First-principles data

orthorhombic In6PAs5 (C222, #21), V_As^0 (site 3 of 3), 24-atom supercell, referenced to the pure elements / DFT (PBEsol) (remark: doubtful: it includes the strain energy of another functional's geometry) / formation energy E_f: 2.06 eV
orthorhombic platinum monosilicide (Pnma, #62), As_Si, substituted fraction x = 1/16 / DFT (PBE) / density of states within about 0.4 eV of the Fermi energy: 0.263 states/eV per atom
trigonal Cd2CaAs2 (P-3m1, #164) / DFT (PBE) / length of lattice vector a: 4.452 Å / unit-cell parameter c: 7.228 Å; vs measured: a = 4.391, c = 7.184 Å (CaAl2Si2 type, X-ray diffraction)
monoclinic Zr3GeSi2N8 (Pm, #6) / HSE06@PBE / theoretical E_gap: 2.94 eV
monoclinic Sn4Se5S3 (Cm, #8), 2D form, 2 ML / vdW-DF2 / theoretical E_gap: 0.73 eV
VIr, (110)-cut slab, approximately 8 Å thick, with Pt on the outermost Ir sites / DFT (PBEsol) / average distance from each atom to its closest neighbor: 2.585 Å / geometric thickness (center to center of the outermost atoms): 5.663 Å / distance from a substituted site to the nearest host atom in the film: 2.617 Å
TaWN2 (Imm2), (100) surface, 5.8 Å film / PET-OMat-S (machine-learned potential) / surface energy: 2.12 J/m2
tetragonal SnNa3 (I4/mmm, #139), (100)-oriented surface, thickness t = 4.8 Å / r2SCAN+SOC (remark: doubtful) / density of states within about 0.2 eV of the Fermi energy: 0.480 states/eV per atom
SrNiO2 (Cmcm), (001) surface, 7.4 Å film / r2SCAN meta-GGA / maximum local spin moment: 1.365 μB
monoclinic CuLiO2 (C2/m, #12) / r2SCAN+D3(BJ)-ATM / Hill-averaged shear modulus G_H: 51.61 GPa / Hill-averaged Young's modulus: 131.3 GPa / ν_H: 0.272 / longitudinal wave speed c_L in a polycrystal: 5.952 km/s / transverse elastic wave velocity in the polycrystal: 3.331 km/s / Debye temperature from elastic constants: 527.8 K
titanium(II) selenide (TiSe), (001)-cut slab, approximately 9 Å thick, with S on the outermost Se sites / DFT-LDA / magnetization M: 0.13 Bohr magnetons per atom
rhombohedral PbGa4Si (R3m, #160), As_Pb, substituted fraction x = 1/4 / DFT (PBEsol) / length of lattice vector a: 3.975 Å / unit-cell parameter c: 26.65 Å / ⟨d⟩ from the doped site to its 7 NNs: 2.716 Å / relative change in mean atomic volume: -2.401 %